| Crystal | System | Theory | Remark | Initial-state In 1s binding-energy shift (relative to its element's mean in the defect-free film) [eV] | Initial-state In 1s binding-energy shift (relative to the same atom without the defect) [eV] |
|---|---|---|---|---|---|
| amorphous InGaZnO4 of low density (5.24 g/cm³) | In atom (bonded to 4 O; to 5 O without the defect; 3.24 Å from the defect) at interstitial H (charge -1; as a hydroxyl; nearest metals Zn at 2.7 Å, In at 2.7 Å, Ga at 3.0 Å, Ga at 3.1 Å and In at 3.2 Å) | r²SCAN | not checked against measurements; a learned potential made the glass; metals trap two of the electrons, and in HSE06 such forms are almost never as stable as charge +1; includes a lasting rearrangement of the glass; without the cell's charged background, about 0.2 eV higher per unit of positive charge; with the core hole its sign may differ | 0.58 | 0.59 |